Formula & Functional & Valence offset (film less substrate) [eV] & Conduction offset (film less substrate) [eV] \\
\hline
SrCO$_3$(001)/AlGaAs$_2$(112) [zincblende (110)] heterointerface & r²SCAN+rVV10 with HSE06 band edges & -2.53 & 2.12 \\